Computed values

* tungsten(VI) sulfide (WS3) (P6/mmm, no. 191), pressure: 8 GPa: GGA-PBE density of electronic states g(E) within roughly 0.4 eV on either side of the Fermi level 0.545 states/eV per atom
* In4N3As (Amm2), +2% biaxial strain in the (010) plane, other dimensions held: GGA-PBEsol density of electronic states g(E) within roughly 0.2 eV on either side of the Fermi level 0.129 states/eV per atom